Computed values

At the r2SCAN+rVV10 on r2SCAN geometries level, cleavage through a sheet of Ni on Mo sites in the (001) plane of MoSi2 [I4/mmm] (C11b structure, 2.44 Ni per nm² or 1 per 4 primitive cells of the plane, neutral cell, cut between atomic planes 1.33 Å apart, with Si outermost on both sides) (remark: not checked against measurements) shows a change in work of separation per Ni solute atom vs. the undoped crystal, without surface relaxation of -1.66 eV, a maximum traction under rigid separation (estimated at the r2SCAN peak-traction opening) of 32.9 GPa and a relative shift of the maximum traction from the pure-crystal value, estimated at the opening of maximum traction in r2SCAN of -9.3 %.